When Al<sub>6</sub>S<sub>2</sub>OSe<sub>6</sub> (Imm2, no. 44) is calculated with HSE06, the heat of formation is -1.23 eV per atom.
We ran HSE06+BSE on the mercury molybdenum oxide HgMoO<sub>4</sub> (P2/c, no. 13) and found that its ground-state direct-exciton binding energy is 0.403 eV, its spectral position of the lowest-energy bright exciton is 2.869 eV, its optical reflectivity at a wavelength of 589 nm is 20.38 % and its real refractive index (589 nm) is 2.646.
In the lab, unstrained NaCl (Fm-3m) shows a band gap of 9.0 eV (approximate value). When the sodium chloride NaCl (R3m, no. 160) (on the lattice of AgCl) is calculated with HLE17, the calculated band-gap energy is 7.04 eV.
We ran MACE-MPA-0 (machine-learned potential) on CoPd<sub>2</sub>Ni<sub>9</sub> intermetallic (I4/mmm, no. 139) (I4/mmm order with 67% unlike pairs) and found that its Voigt–Reuss–Hill shear modulus is 92.49 GPa, its VRH Young's modulus is 240.9 GPa, its maximum zone-centre phonon frequency ω<sub>max</sub> of the modelled cell is 279.3 1/cm, its ΔE vs. P4/mmm order is 12.76 meV atom⁻¹, its Poisson's ratio from the Hill-averaged bulk and shear moduli is 0.302 and its aggregate compressional wave velocity V<sub>P</sub> is 5.887 km/s.
We ran PBEsol on Ti<sub>6</sub>PdSn intermetallic (R-3, no. 148) and found that its density of states N(E) averaged over approximately E<sub>F</sub> ± 0.4 eV is 1.214 states/eV per atom.
We ran PBEsol on Nb<sub>3</sub>Fe intermetallic (P4/mmm, no. 123) and found that its net magnetization is 0.09 μB/atom.
We ran AM05 on TiFe<sub>2</sub>In intermetallic (P4/mmm, no. 123) (spins up-down-up-down) and found that its net magnetization is 0.00 μB/atom.
When the titanium tin oxide Ti<sub>2</sub>SnO (P6<sub>3</sub>/mmc, no. 194) is calculated with PBEsol, the density of states N(E) averaged over approximately E<sub>F</sub> ± 0.2 eV is 0.619 states/eV per atom.
We ran TASK on Sc<sub>3</sub>CoIn<sub>2</sub> intermetallic (P4/mmm, no. 123) (at 5 GPa) (remark: doubtful) and found that its maximum spin magnetic moment on a single atom is 1.340 Bohr magnetons.
When Pu<sub>4</sub>As<sub>3</sub>P (Pm-3m, no. 221) is calculated with PBEsol, the a-axis lattice constant is 5.718 Å, the ρ<sub>calc</sub> is 10.94 g/cc and the mean nearest-neighbour distance is 2.859 Å.
When NbW<sub>7</sub> intermetallic (P4/mmm, no. 123) (at 16 GPa) is calculated with r2SCAN, the a-axis lattice constant is 4.431 Å, the unit cell dimension c is 6.255 Å, the ρ<sub>calc</sub> is 18.66 g/cc, the mean nearest-neighbour distance is 2.709 Å, the shortest bond length from W to its first coordination sphere is 2.706 Å and the distance from tungsten to the furthest atom in its first coordination sphere is 2.717 Å.
We ran PET-OMat-S (machine-learned potential) on B<sub>4</sub>Al<sub>3</sub>Sb<sub>4</sub>As<sub>3</sub> (Imm2, no. 44) (remark: without LO-TO splitting) and found that its ω<sub>max</sub>(Γ) is 589 1/cm.
When the strontium calcium yttrium oxide SrCaY4O8 (#216) (-2.4% biaxial strain in the (001) plane, other dimensions held) is calculated with PBEsol (remark: doubtful), the direction-averaged hole mass m<sub>h</sub> (harmonic mean) is 1.464 m₀.
We ran r2SCAN on the hafnium niobium fluoride HfNbF<sub>6</sub> (P4/mmm, no. 123) (P4/mmm order with 33% unlike pairs) and found that its ρ<sub>calc</sub> is 4.549 g/cc and its mean nearest-neighbour distance is 2.034 Å.
When L12 Pd3Sn (Pm-3m) is calculated with PBEsol (remark: doubtful: two programs disagree under PBEsol), the real refractive index (193 nm) is 1.516.
When the chromium rhodium sulfide CrRh<sub>2</sub>S<sub>4</sub> (Fd-3m, no. 227) is calculated with SCAN+rVV10, the calculated band-gap energy is 0.00 eV.
When the zirconium titanium carbide Zr<sub>2</sub>TiC<sub>2</sub> (P4/mbm, no. 127) is calculated with PBEsol, the heat of formation is -0.51 eV per atom.
When CB<sub>4</sub>Cl<sub>6</sub>O (R3m, no. 160) (at 1 GPa) is calculated with optB88-vdW, the calculated band-gap energy is 4.03 eV.
We ran HSE06+D3 on Al<sub>4</sub>Ga<sub>4</sub>Te<sub>3</sub>SeS<sub>4</sub> (P3m1, no. 156) and found that its average electron effective mass is 0.52 m₀.
When CdZn4Se4Te (R3m) is calculated with BEEF-vdW, the heat of formation is -0.61 eV per atom.
We ran rev-vdW-DF2 on Zr3HfSe2Te6 (P2/m) (-2.4% biaxial strain in the (010) plane) and found that its atomic volume is 27.7 Å3/atom.
We ran HSE06 on CdKPS<sub>4</sub> (I-4, no. 82) and found that its calculated direct gap E<sub>g</sub>,dir is 4.245 eV.
We ran PBEsol on TiCo2CuAl2 (Amm2) and found that its density of states N(E) averaged over approximately E<sub>F</sub> ± 0.2 eV is 0.503 states/eV per atom.
We ran rigid-ion Morse (force field) on the magnesium zinc oxide MgZn<sub>2</sub>O<sub>3</sub> (I-4m2, no. 119) (+2% biaxial strain in the (110) plane) and found that its atomic volume is 11.9 Å3/atom.